Computed values

HSE12s predicts that MnTiF6 (P-1, #2) ((010)-plane biaxial strain: -1%) has a calculated band-gap energy of 4.2 eV.
HSE06 gives MgInCl5 (Immm, #71) a calculated band-gap energy of 3.5 eV.
HSE06 gives Ba2Mg6Si2Ge (Imm2) a calculated band-gap energy of 0.0 eV.
HSE06 predicts that CaCuFeP2 (I-4m2, #119) (remark: not the ground state) has a calculated band-gap energy of 0.0 eV.